{"compound": "InGaZnO4 (amorphous, quench rate = 3 K/ps)", "system": "Ga atom (bonded to 5 O; 3.79 Å from the defect) at interstitial H (charge -1; as H on metal; nearest metals In at 1.7 Å, Zn at 2.5 Å, Ga at 2.7 Å, Ga at 2.7 Å and Ga at 3.6 Å)", "method": "r²SCAN", "remark": "such values missed their lab check; a learned potential made the glass; usually not the lowest form at this charge; includes a lasting rearrangement of the glass", "quadrupole interaction constant C_Q of the ⁷¹Ga nucleus [MHz]": -10.2, "η (EFG)": 0.49}